Simulation summary

NbWS4 [Cm], +2% biaxial strain in the (100) plane, other dimensions held by GFN1-xTB (tight binding) → electronic DOS in a window of about ±0.2 eV centered on the Fermi energy 0.833 states/eV per atom, strain energy per atom 8.223 meV per atom, average in-plane normal stress (+ tensile, − compressive) 3.360 GPa
NbP2 (niobium diphosphide) [P6/mmm, hexagonal] by PBEsol (remark: doubtful) → electronic DOS in a window of about ±0.2 eV centered on the Fermi energy 0.646 states/eV per atom, average band velocity magnitude at E_F 6.581 10⁵ m/s